Simulation summary

monoclinic MgAl2GeN4 (Pm) by LDA (remark: doubtful) → hole mass (harmonic mean over directions) 1.076 m_e
rhombohedral LuSc2Ga2N5 (R-3m) by r²SCAN+D3(BJ) → hole mass (harmonic mean over directions) 0.633 m_e
orthorhombic Cd6STe5 (C222) by r²SCAN+rVV10 → hole mass (harmonic mean over directions) 0.221 m_e
Al5PAs2Sb2 (Imm2) by r2SCAN → hole mass (harmonic mean over directions) 0.352 m_e
defect chalcopyrite cadmium thioaluminate by LDA (remark: doubtful) → hole mass (harmonic mean over directions) 0.600 m_e
Y2VAsO8 (I-4m2) by mTASK (remark: doubtful) → hole mass (harmonic mean over directions) 4.172 m_e
tetragonal ScGe2NbO8 (I-4m2) by v2-sregTM → hole mass (harmonic mean over directions) 2.899 m_e
rhombohedral HgGaAsS (R3m) by r2SCAN → hole mass (harmonic mean over directions) 0.102 m_e
In2Al2AsSb3 (P-4m2) by r²SCAN+SOC → hole mass (harmonic mean over directions) 0.101 m_e
monoclinic HgSb2S2Cl2 (C2/m) by PBEsol → hole mass (harmonic mean over directions) 0.341 m_e, shear modulus (Hill average) 8.36 GPa, Young's modulus (Hill average) 21.67 GPa, Poisson's ratio (Hill average) 0.296, longitudinal speed of sound in a polycrystal 2.355 km/s
monoclinic Sc2Se3 (scandium(III) selenide) (C2/m) by PBEsol → hole mass (harmonic mean over directions) 0.291 m_e, shear modulus (Hill average) 35.64 GPa, Young's modulus (Hill average) 87.18 GPa, energy relative to the R-3 structure -22.07 meV/atom, Poisson's ratio (Hill average) 0.223
monoclinic GaAl2BSb4 (Pm) by r2SCAN → hole mass (harmonic mean over directions) 0.138 m_e, highest zone-centre vibration of the computed cell 518.5 cm⁻¹, energy of mixing from GaAl3Sb4 and GaB3Sb4 in the Pmm2 structure 61.59 meV/atom
CdMg6S7 (R3m) by PBEsol → hole mass (harmonic mean over directions) 0.617 m_e, shear modulus (Hill average) 18.02 GPa, Young's modulus (Hill average) 49.00 GPa, elastic constant C11 88.75 GPa, elastic constant C12 45.92 GPa
monoclinic SrGa2O4 (strontium gallate) (P21) by r2SCAN → hole mass (harmonic mean over directions) 1.604 m_e
orthorhombic CdMg4SSe4 (Imm2) by PBEsol (remark: doubtful) → hole mass (harmonic mean over directions) 0.555 m_e
RbScS2O8 (P-3m1) by r2SCAN (remark: doubtful) → hole mass (harmonic mean over directions) 3.326 m_e